Task: estimate the r²SCAN+U+rVV10 result for Ge3VCl9 (space group Cc).
Answer: E_form -1.0 eV atom⁻¹

Task: estimate the r²SCAN+rVV10 result for Ba2MnHfTe5 (space group Cmc21).
Answer: Hf quadrupolar coupling magnitude 1358 MHz and frequency of the uppermost Hf NQR line 290 MHz